Computed values

We ran r2SCAN ΔSCF on r2SCAN+rVV10 geometries on a surface Al atom (bonded to 6 O; 3.6 Å below the adsorbate-free surface's top heavy atom) beside reacted F2 (split into 2 × F (on Al)) on amorphous Al2O3 with 7.2 OH groups/nm² (adsorbate coverage of 0.90 per nm²) (remark: its lab check passed, but had no case like this; one small patch, and a learned potential made the glass; the surface is metastable, as it has a lower form; other products may be lower) and found that its EB(Al 2p3/2) − EB(substrate Al 2p3/2) is 0.32 eV, its initial-state component of the Al 2p3/2 binding energy shift with respect to the substrate line is 0.14 eV and its Al 2p3/2 XPS shift due to final-state effects, measured from the substrate's own peak is 0.18 eV.